Calculated properties

1. HfTi₂C [Cmmm, orthorhombic]: WC electronic DOS in a window of about ±0.2 eV centered on the Fermi energy 0.810 states/eV per atom, average v_F 2.807 10⁵ m/s
2. HfZr₂Ag [P4/mmm, tetragonal]: r2SCAN electronic DOS in a window of about ±0.2 eV centered on the Fermi energy 0.788 states/eV per atom, average v_F 2.895 10⁵ m/s, direction-averaged Drude plasma frequency 3.133 eV, bare in-plane plasma frequency ω_p,ab 3.394 eV, direction-averaged resistivity scaling figure of merit (ρ_0λ) 20.09 10⁻¹⁶ Ω m², ρλ figure of merit for basal-plane transport 17.13 10⁻¹⁶ Ω m²
3. Ti₅Ta [Cmmm, orthorhombic]: PBEsol electronic DOS in a window of about ±0.2 eV centered on the Fermi energy 2.067 states/eV per atom
4. NbMoRuPt [Pmmm, orthorhombic]: WC+SOC electronic DOS in a window of about ±0.2 eV centered on the Fermi energy 0.782 states/eV per atom, average v_F 5.448 10⁵ m/s
5. AgAuIn₂Bi₂ [F222, orthorhombic]: r2SCAN+SOC electronic DOS in a window of about ±0.2 eV centered on the Fermi energy 0.419 states/eV per atom
6. AlB₂ [P6/mmm, hexagonal]: HSE06 electronic DOS in a window of about ±0.2 eV centered on the Fermi energy 0.106 states/eV per atom
7. Ti₂TaNbGe₂ [P4̄m2, tetragonal], in the unit cell of Sc₂TaNbGe₂: PBEsol electronic DOS in a window of about ±0.2 eV centered on the Fermi energy 0.678 states/eV per atom, direction-averaged Drude plasma frequency 3.500 eV, bare in-plane plasma frequency ω_p,ab 3.899 eV, Drude plasma frequency for light polarized along c 2.519 eV, direction-averaged resistivity scaling figure of merit (ρ_0λ) 16.31 10⁻¹⁶ Ω m², ρλ figure of merit for basal-plane transport 14.38 10⁻¹⁶ Ω m²
8. WRuAg₂ [Cmcm, orthorhombic], in the unit cell of WRuIr₂: PBEsol electronic DOS in a window of about ±0.2 eV centered on the Fermi energy 0.758 states/eV per atom